Calculated properties

Q: What does HSE06 with spin–orbit coupling give for holes in Ag4P2S7 (space group C2/c)?
A: The Seebeck coefficient (1e+18 cm⁻³ doping, 600 K) is 671 uV/K, the Seebeck coefficient (1e+19 cm⁻³ doping, 600 K) is 472 uV/K, the Seebeck coefficient (1e+20 cm⁻³ doping, 600 K) is 276 uV/K and the Seebeck coefficient (1e+21 cm⁻³ doping, 600 K) is 90 uV/K.

Q: What does r2SCAN with spin–orbit coupling give for positive charge carriers (holes) in La₂O₃ (space group No. 167)?
A: The Seebeck coefficient (1e+18 cm⁻³ doping, 600 K) is 809 uV/K, the Seebeck coefficient (1e+19 cm⁻³ doping, 600 K) is 611 uV/K, the Seebeck coefficient (1e+20 cm⁻³ doping, 600 K) is 412 uV/K and the Seebeck coefficient (1e+21 cm⁻³ doping, 600 K) is 216 uV/K.

Task: estimate the HSE06 with spin–orbit coupling result for positive charge carriers (holes) in Nb₂SrO₄ (space group No. 57).
Answer: Seebeck coefficient (1e+18 cm⁻³ doping, 600 K) 529 uV/K, Seebeck coefficient (1e+19 cm⁻³ doping, 600 K) 333 uV/K, Seebeck coefficient (1e+20 cm⁻³ doping, 600 K) 152 uV/K and Seebeck coefficient (1e+21 cm⁻³ doping, 600 K) 49 uV/K

Q: What does r2SCAN with spin–orbit coupling give for positive charge carriers (holes) in moissanite-6H (SiC)?
A: The Seebeck coefficient (1e+18 cm⁻³ doping, 600 K) is 686 uV/K, the Seebeck coefficient (1e+19 cm⁻³ doping, 600 K) is 488 uV/K, the Seebeck coefficient (1e+20 cm⁻³ doping, 600 K) is 291 uV/K and the Seebeck coefficient (1e+21 cm⁻³ doping, 600 K) is 115 uV/K.

Task: estimate the r2SCAN with spin–orbit coupling result for free carriers (electrons) in In₂CdSiAs₄ (space group No. 121) (remark: The undoped crystal's own electrons and holes change the coefficient by 10 μV/K or more up to 10¹⁸ per cm³ at 900 K, and the second set's often at heavier doping and lower temperature too. Those values hang on the gap, and on giving electrons and holes the same relaxation time. r2SCAN usually makes a gap too narrow. HSE06 gives these bands a gap of 0.94 eV).
Answer: Seebeck coefficient (1e+18 cm⁻³ doping, 600 K) -220 uV/K and Seebeck coefficient (1e+19 cm⁻³ doping, 600 K) -84 uV/K

Task: estimate the HSE06 with spin–orbit coupling result for positive charge carriers (holes) in InS (space group No. 58).
Answer: Seebeck coefficient (1e+18 cm⁻³ doping, 600 K) 587 uV/K, Seebeck coefficient (1e+19 cm⁻³ doping, 600 K) 390 uV/K, Seebeck coefficient (1e+20 cm⁻³ doping, 600 K) 203 uV/K and Seebeck coefficient (1e+21 cm⁻³ doping, 600 K) 76 uV/K

Task: estimate the HSE06 with spin–orbit coupling result for positive charge carriers (holes) in Cd₂GeP₄ (space group No. 62).
Answer: Seebeck coefficient (1e+18 cm⁻³ doping, 600 K) 587 uV/K, Seebeck coefficient (1e+19 cm⁻³ doping, 600 K) 390 uV/K, Seebeck coefficient (1e+20 cm⁻³ doping, 600 K) 203 uV/K and Seebeck coefficient (1e+21 cm⁻³ doping, 600 K) 72 uV/K

Task: estimate the HSE06 with spin–orbit coupling result for positive charge carriers (holes) in CdI2-type HfTe₂.
Answer: Seebeck coefficient (1e+18 cm⁻³ doping, 600 K) -36 uV/K, Seebeck coefficient (1e+19 cm⁻³ doping, 600 K) -35 uV/K, Seebeck coefficient (1e+20 cm⁻³ doping, 600 K) -24 uV/K and Seebeck coefficient (1e+21 cm⁻³ doping, 600 K) 26 uV/K

Task: estimate the r2SCAN with spin–orbit coupling result for free carriers (electrons) in Dion–Jacobson layered perovskite Nb₃Ca₂RbO₁₀.
Answer: Seebeck coefficient (1e+18 cm⁻³ doping, 600 K) -544 uV/K, Seebeck coefficient (1e+19 cm⁻³ doping, 600 K) -348 uV/K, Seebeck coefficient (1e+20 cm⁻³ doping, 600 K) -173 uV/K and Seebeck coefficient (1e+21 cm⁻³ doping, 600 K) -43 uV/K

Task: estimate the r2SCAN with spin–orbit coupling result for electrons in CaHf(PO4)2 (space group C2/m).
Answer: Seebeck coefficient (1e+18 cm⁻³ doping, 600 K) -656 uV/K, Seebeck coefficient (1e+19 cm⁻³ doping, 600 K) -459 uV/K, Seebeck coefficient (1e+20 cm⁻³ doping, 600 K) -267 uV/K and Seebeck coefficient (1e+21 cm⁻³ doping, 600 K) -111 uV/K

Q: What does r2SCAN with spin–orbit coupling give for positive charge carriers (holes) in MgBiTeO₆ (space group No. 163) (remark: The undoped crystal's own electrons and holes change the coefficient by 10 μV/K or more up to 10²¹ per cm³ at 300 K, up to 10²¹ at 600 K and up to 10²¹ at 900 K, and the second set's often at heavier doping and lower temperature too. Those values hang on the overlap, and on giving electrons and holes the same relaxation time. r2SCAN can close a real gap. HSE06 gives these bands no gap)?
A: The Seebeck coefficient (1e+18 cm⁻³ doping, 600 K) is 6 uV/K, the Seebeck coefficient (1e+19 cm⁻³ doping, 600 K) is 7 uV/K, the Seebeck coefficient (1e+20 cm⁻³ doping, 600 K) is 8 uV/K and the Seebeck coefficient (1e+21 cm⁻³ doping, 600 K) is 16 uV/K.

Q: What does r2SCAN with spin–orbit coupling give for free carriers (electrons) in MoMgTeO₆ (space group No. 18)?
A: The Seebeck coefficient (1e+18 cm⁻³ doping, 600 K) is -742 uV/K, the Seebeck coefficient (1e+19 cm⁻³ doping, 600 K) is -544 uV/K, the Seebeck coefficient (1e+20 cm⁻³ doping, 600 K) is -347 uV/K and the Seebeck coefficient (1e+21 cm⁻³ doping, 600 K) is -161 uV/K.

Q: What does r2SCAN with spin–orbit coupling give for positive charge carriers (holes) in NbKF₆ (space group No. 132) (remark: The holes are so heavy that they may hop rather than move in bands, which the calculation assumes)?
A: The Seebeck coefficient (1e+18 cm⁻³ doping, 600 K) is 876 uV/K, the Seebeck coefficient (1e+19 cm⁻³ doping, 600 K) is 677 uV/K, the Seebeck coefficient (1e+20 cm⁻³ doping, 600 K) is 479 uV/K and the Seebeck coefficient (1e+21 cm⁻³ doping, 600 K) is 283 uV/K.

Task: estimate the HSE06 with spin–orbit coupling result for electrons in Ir6Sn5B2 (space group P-62m).
Answer: Seebeck coefficient (1e+18 cm⁻³ doping, 600 K) 3 uV/K, Seebeck coefficient (1e+19 cm⁻³ doping, 600 K) 3 uV/K, Seebeck coefficient (1e+20 cm⁻³ doping, 600 K) 2 uV/K and Seebeck coefficient (1e+21 cm⁻³ doping, 600 K) -2 uV/K

Q: What does HSE06 with spin–orbit coupling give for electrons in Sr2CaTeO6 (space group P21/c)?
A: The Seebeck coefficient (1e+18 cm⁻³ doping, 600 K) is -491 uV/K, the Seebeck coefficient (1e+19 cm⁻³ doping, 600 K) is -296 uV/K and the Seebeck coefficient (1e+20 cm⁻³ doping, 600 K) is -124 uV/K.

Task: estimate the HSE06 with spin–orbit coupling result for positive charge carriers (holes) in BaCN₂ (space group No. 167).
Answer: Seebeck coefficient (1e+18 cm⁻³ doping, 600 K) 773 uV/K, Seebeck coefficient (1e+19 cm⁻³ doping, 600 K) 575 uV/K, Seebeck coefficient (1e+20 cm⁻³ doping, 600 K) 377 uV/K and Seebeck coefficient (1e+21 cm⁻³ doping, 600 K) 182 uV/K